First-principles data

r²SCAN+rVV10 run on K2Hg3Sn2(10-14) surface (space group R-3m, rhombohedral) (remark: perhaps lowered by a distortion) finished: surface energy = 0.33 J/m2
DFT-r2SCAN run on Ge3MoO8 (space group C2/m) finished: magnetic moment = 0.00 μB/atom
r²SCAN+rVV10 run on Mg2SnPBr3 (space group P-3m1) finished: volume = 25.0 Å³/atom
DFT-r2SCAN run on ScHf2N (space group P2/m, monoclinic) finished: formation energy = -1.06 eV/atom
r²SCAN+U run on LiCuMgCrO4 (space group P2/m) (remark: the magnetic order is undecided) finished: largest atomic moment = 2.44 μB, magnetisation = 0.32 T, lead of parallel spins over the best other order = -28 meV per magnetic atom
r²SCAN+rVV10 run on CoTiW2S6 (space group Cmcm, orthorhombic) finished: largest atomic moment = 2.20 μB, magnetisation = 0.00 T, size of the spin polarisation at Fermi level = 0.00 %, lead of parallel spins over the best other order = -12.6 meV per magnetic atom
r²SCAN+rVV10 run on HfWO5 (space group P2_1/c, monoclinic), spin-unpolarized finished: volume = 12.0 Å³/atom
DFT-r2SCAN run on Ni3Ir7 (space group C2/m, monoclinic) finished: volume = 13.3 Å³/atom
r²SCAN+rVV10 run on Y2NbS5 (space group P1, triclinic) finished: volume = 19.9 Å³/atom
DFT-r2SCAN run on VMnC (space group P2_12_12, orthorhombic) finished: bulk modulus = 164 GPa
DFT-r2SCAN run on Sc2Sn (space group P-62m, hexagonal) finished: shear modulus = 36 GPa, Young's modulus = 93 GPa
r²SCAN+rVV10 run on Gd2SnO4 (space group C2/c, monoclinic) finished: calculated least direct gap = 2.20 eV
r²SCAN+rVV10 run on InCr2BS6 (space group P21/m) finished: volume = 19.0 Å³/atom
DFT-HSE06 run on K3SrV3O3H9F23 (space group P3, trigonal) finished: magnetic moment = 0.00 μB/atom
r²SCAN+U run on FeMoO3 (space group P-1, triclinic) finished: density = 5.85 g/cm³, energy above competing phases = 71 meV/atom
r²SCAN+rVV10 run on Cr3OsO6F2 (space group Immm) finished: largest atomic moment = 2.39 μB, magnetisation = 0.57 T